monoclinic hafnium dioxide, oxygen-site nitrogen (N_O), on the O site with 3 Hf neighbours at a mean 2.08 Å, net spin 0 μB at charge +1 and 1 μB at charge 0; HSE (remark: one charge is never the lowest (negative U); a lower electronic state was found; such values missed their lab check); reorganization energy in charge state +1, from the optimized geometry of charge state 0 2.23 eV